| crystal | symmetry | system | method | result |
|---|---|---|---|---|
| trigonal AgCu intermetallic | P3m1, No. 156 | - | DFT-LDA | density of states within about 0.2 eV of the Fermi energy 0.286 states/eV per atom; mean magnitude of the group velocity on the Fermi surface 11.27 10⁵ m/s |
| trigonal PbNbCSn | P3m1, No. 156 | at a pressure of 1 GPa | DFT (PBE) | density of states within about 0.2 eV of the Fermi energy 0.672 states/eV per atom |
| hexagonal CoAg intermetallic | P-6m2, No. 187 | uniaxial strain ε = -2.4% along [1-100] | WC | density of states within about 0.2 eV of the Fermi energy 1.165 states/eV per atom; mean magnitude of the group velocity on the Fermi surface 2.990 10⁵ m/s; spin polarization near the Fermi level -74.70 %; max. atomic spin moment ms 1.762 Bohr magnetons |
| tetragonal yttrium magnesium bismuth antimonide (YMgBiSb) | P4/nmm, No. 129 | - | DFT (PBE) | density of states within about 0.2 eV of the Fermi energy 0.544 states/eV per atom |